{"formula": "ordered Mg0.75Zn0.25Ge0.5Si0.5O3", "sg": "P1", "xc": "revTPSS", "conduction-band effective mass [mₑ]": 0.38}